PET-OMAD-S (machine-learned potential) run on Ca6Mg3AgAu2 [Cmmm, No. 65] finished: speed of sound (shear waves, polycrystal) = 2.010 km s⁻¹, Debye temperature from elastic constants = 224.2 K
GGA-PBEsol run on Ca4Au4AsP3 [Imm2, No. 44] finished: speed of sound (shear waves, polycrystal) = 2.283 km s⁻¹, Debye temperature from elastic constants = 276.2 K